When a surface O atom (bonded to 2 H and Zn; donating 2 H bonds to O; 0.6 Å above the adsorbate-free surface's top heavy atom) beside reacted Si2Cl6 (split into Cl5Si2 (on O) and Cl (on Zn)) on hydroxylated wurtzite ZnO(0001) (5.6 bridging OH/nm²) (θ = 0.92 nm⁻²) is calculated with PBEsol ΔSCF on r2SCAN+rVV10 geometries (remark: its lab check passed, but had no case like this; the slab has an unscreened polarization field; the slab's own field lowers the top's lines by roughly 0.2 eV against the substrate's; other products may be lower), the O 1s core-level binding energy (CLBE, from the surface's pre-adsorption vacuum level, aligned to one measured peak) is 535.90 eV and the O 1s BE shift from the substrate signal is 2.38 eV.